unsupported 3-cation-layer slab model of the brookite TiO₂ (210) surface, pristine surface, indexed using lattice parameters 9.2, 5.4 and 5.1 Å; r2SCAN on r2SCAN+rVV10 geometries (remark: not checked against measurements; these methods wrongly put other TiO2 phases below rutile); E − E_bulk(rutile, P42/mnm): 301.3 meV per cation; excess energy of the underlying bulk polymorph over bulk rutile (P42/mnm): -28.7 meV per cation